{"compound": "FeIr₂Co", "space_group": "P4/mmm", "method": "PBEsol", "net magnetic moment [μB per atom]": 0.70}
{"compound": "MoPd2", "space_group": "I4/mmm", "method": "EAM (force field)", "elastic constant C44 [GPa]": 51.72, "Poisson's ratio (Hill average)": 0.403, "longitudinal speed of sound in a polycrystal [km/s]": 4.033, "transverse speed of sound in a polycrystal [km/s]": 1.625, "elastic Debye temperature [K]": 218.2}
{"compound": "ordered MgAgAs₀.₅P₀.₅", "space_group": "P4mm", "system": "1 + 1 superlattice", "method": "mTASK", "hole mass (harmonic mean over directions) [m_e]": 0.116}
{"compound": "La2FeRuGe2", "space_group": "P-4m2", "system": "1 + 1 superlattice", "method": "r2SCAN", "density of states within about 0.4 eV of the Fermi level [states/eV per atom]": 0.750, "shear modulus (Hill average) [GPa]": 35.57, "Young's modulus (Hill average) [GPa]": 91.20, "Poisson's ratio (Hill average)": 0.282, "longitudinal speed of sound in a polycrystal [km/s]": 3.956, "transverse speed of sound in a polycrystal [km/s]": 2.180}
{"compound": "D023 TiAl₃", "method": "r²SCAN+rVV10", "volume [Å³ per atom]": 15.5}
{"compound": "ordered CdTe₀.₅S₀.₅Se₂", "space_group": "C2/m", "system": "1 + 1 superlattice", "method": "revTPSS", "remark": "doubtful: it includes the strain energy of another functional's geometry", "formation energy [eV per atom]": -0.12}
{"compound": "ordered NbSn₀.₅Si₀.₅As", "space_group": "P4̄m2", "system": "1 + 1 superlattice", "method": "HSE06", "remark": "doubtful: it includes the strain energy of another functional's geometry", "formation energy [eV per atom]": -0.42}
{"compound": "Zn₃Ir₃Co₂", "space_group": "Pmmm", "system": "1 + 1 superlattice", "method": "AM05", "net magnetic moment [μB per atom]": 0.43}
{"compound": "Hf3Zr3Pt4Ni2", "space_group": "Pm", "system": "1 + 1 superlattice", "method": "r²SCAN-L", "remark": "doubtful: it includes the strain energy of another functional's geometry", "formation energy [eV per atom]": -0.89}
{"compound": "LaPd₂SbAs", "space_group": "P4/nmm", "method": "HSE06", "density of states within about 0.4 eV of the Fermi level [states/eV per atom]": 0.273}
{"compound": "MgFePdPt", "space_group": "Pmmm", "system": "1 + 1 superlattice", "method": "PBEsol", "density of states within about 0.4 eV of the Fermi level [states/eV per atom]": 0.679, "spin polarisation near the Fermi level [%]": -63.20, "largest spin moment on one atom [μB]": 3.051, "orbital moment of the most magnetic element [μB]": 0.056}
{"compound": "ordered ScZr₁.₅Ti₁.₅P₂", "space_group": "Pmm2", "system": "1 + 1 superlattice", "method": "OFR2", "density of states within about 0.4 eV of the Fermi level [states/eV per atom]": 0.712}
{"compound": "SrCeN2", "space_group": "R-3m", "method": "HSE06", "hole mass (harmonic mean over directions) [m_e]": 0.705}
{"compound": "Ga4P2AsSb", "space_group": "I-4", "method": "N12-SX", "calculated band gap [eV]": 1.65}
{"compound": "Ni₂Al₃", "space_group": "I4/mmm", "method": "HSE03", "volume [Å³ per atom]": 12.5}
{"compound": "ordered LaCN₂Br₀.₅Cl₀.₅", "space_group": "P1̄", "system": "2 + 2 superlattice", "method": "r2SCAN", "volume [Å³ per atom]": 16.5}